| formula | functional | remark | result |
|---|---|---|---|
| film of gallium nitride (110) (F-43m) on yttrium oxide (110) (Ia-3) | r2SCAN+rVV10 with HSE06 band edges | - | valence band offset of GaN with respect to Y2O3 1.50 eV; conduction band offset of GaN with respect to Y2O3 -1.18 eV |
| SrHfxSn1−xO3 (x = 0.75)/SrZrxSn1−xO3 (x = 0.75) heterostructure on SrHf0.75Sn0.25O3(001) | a dielectric-dependent hybrid with spin–orbit coupling | this method failed a lab check: barrier for electrons | conduction band offset of SrZr0.75Sn0.25O3 with respect to SrHf0.75Sn0.25O3 -0.346 eV |
| aluminum antimonide (110) (F-43m) on a beryllium selenide (110) (F-43m) substrate | r2SCAN+rVV10 | - | interfacial work of separation 0.24 J m-2; shortest nearest-neighbour distance across the interface 2.39 angstrom; dipole-induced potential shift at the interface -0.13 eV |
| tantalum carbide (100) (Fm-3m) on a tungsten diselenide (0001) (P63/mmc) substrate | r2SCAN+rVV10 | - | shortest nearest-neighbour distance across the interface 2.96 angstrom; dipole-induced potential shift at the interface -0.21 eV |
| P63mc ZnS(0001)A [4H polytype] on P-3m1 La2O3(0001) | r2SCAN+rVV10 with HSE06 band edges | - | valence band offset of ZnS with respect to La2O3 1.24 eV; conduction band offset of ZnS with respect to La2O3 -0.59 eV |
| scandium antimonide (100) (Fm-3m) on an yttrium oxyorthogermanate (10-1) (C2/c) substrate | r2SCAN+rVV10 | this method failed a lab check: work of separation | interfacial work of separation 0.90 J m-2 |
| Ir(111) on B-ended VB2(0001) (aluminium diboride structure) | r2SCAN+rVV10 | - | interfacial work of separation 4.33 J m-2; metal–substrate work of adhesion Wa (not exceeding 2σ_metal) 4.33 J m-2; wetting angle 61 deg; vertical distance across the interface 1.87 angstrom |
| tantalum(110) on top of MnP-type nickel germanide (011) | r2SCAN+rVV10 | - | vertical distance across the interface 1.90 angstrom |
| PrMg(110) (Pm-3m) on a magnesium aluminate (110) (Fd-3m) substrate | r2SCAN+rVV10 | - | shortest nearest-neighbour distance across the interface 1.97 angstrom; dipole-induced potential shift at the interface 0.22 eV |
| MgxZn1−xO (x = 0.375)/MgxZn1−xO (x = 0.25) heterostructure on GaN(0001) | HSE06 with spin–orbit coupling | this method failed a lab check: barrier for holes | valence band offset of Mg0.375Zn0.625O with respect to Mg0.25Zn0.75O -0.124 eV |
| R-3c Zr3O(0001) on P3121 Se(10-10) | r2SCAN+rVV10 with HSE06 band edges | this method failed a lab check: a barrier's change between two metals on one substrate | n-SBH 1.06 eV; p-SBH 0.52 eV |
| lutetium phosphate (110) (I41/amd) on a silicon diselenide (100) (Ibam) substrate | r2SCAN+rVV10 | - | interfacial work of separation 0.22 J m-2; shortest nearest-neighbour distance across the interface 2.83 angstrom; dipole-induced potential shift at the interface 0.75 eV |
| Fm-3m Ac(100) on R-3 La4Ti3O12(10-14) | r2SCAN+rVV10 with HSE06 band edges | this method failed a lab check: a barrier's change between two metals on one substrate | n-SBH 0.48 eV; p-SBH 4.02 eV |
| film of AlGaN2(110) (Pmc21) [wurtzite (10-10)] on Ba3P4(010) (Fdd2) | r2SCAN+rVV10 with HSE06 band edges | - | valence band offset of AlGaN2 with respect to Ba3P4 -1.34 eV; conduction band offset of AlGaN2 with respect to Ba3P4 1.98 eV |
| molybdenum phosphide (10-10) (P-6m2) on a bismuth(0001) (R-3m) substrate | r2SCAN+rVV10 | - | interfacial work of separation 0.68 J m-2; shortest nearest-neighbour distance across the interface 2.83 angstrom; contact potential difference 1.31 eV |
| tin disulfide/In2Se3-tet bilayer | r2SCAN+rVV10 with HSE06 band edges | - | conduction band offset of SnS2 with respect to In2Se3-tet -0.906 eV |